Formula & Space group & observed & Method & Remark & ΔH$_f$ [eV per atom] \\
\hline
HfTiPt2Se8 & C2 & - & r²SCAN+D3(BJ) & doubtful: it includes the strain energy of another functional's geometry & -0.86 \\
CuCo$_5$Ni$_5$ & Cm & - & MACE-MPA-0 (machine-learned potential) & - & 0.03 \\
NiCo$_2$Ta & R$\bar{3}$m & - & DFT-HSE06 & doubtful: it includes the strain energy of another functional's geometry & 0.07 \\
InTi$_5$ & Amm2 & - & DFT-PBEsol & - & -0.05 \\
Li3ClI2 & Imm2 & - & DFT-PBEsol & - & -1.52 \\
Mg$_3$SiO & Imma & - & DFT-PBEsol & - & -1.07 \\
Pd20Te7 & R-3 & - & DFT-PBEsol & - & -0.30 \\
BiPd$_8$Sr$_4$Sb$_3$ & Fmm2 & - & DFT-HSE06 & doubtful: it includes the strain energy of another functional's geometry & -0.91 \\
AlCoGe & P4/nmm & - & optB86b-vdW & doubtful: it includes the strain energy of another functional's geometry & -0.34 \\
PdCsCl$_3$ & Ibam & - & r²SCAN+rVV10 & doubtful: it includes the strain energy of another functional's geometry & -1.36 \\
Ge$_3$Se$_5$O & P1 & - & DFT-HSE06 & - & -0.42 \\
hexagonal Ga$_2$S$_3$ & - & Ga2S3 (Cc): formation enthalpy -122.8 kcal/mol (298 K) & rVV10 & doubtful: it includes the strain energy of another functional's geometry & -0.76 \\
InMn$_8$ & I4/mmm & - & BEEF-vdW & doubtful: it includes the strain energy of another functional's geometry & 0.22 \\
AlV$_2$N & P6$_3$/mmc & - & DFT-HSE06 & doubtful: it includes the strain energy of another functional's geometry & -0.85 \\
Ti3TaC3 & Cmcm & - & DFT-PBEsol & - & -0.82 \\
NbRbS$_3$ & Cmc2$_1$ & - & DFT-PBEsol & - & -1.11 \\